NaAcS2 (space group R-3m) by r2SCAN+rVV10 → density 4.84 g/cm3, energy relative to competing phases 6 meV atom⁻¹, cohesive energy (E_coh) 4.89 eV/atom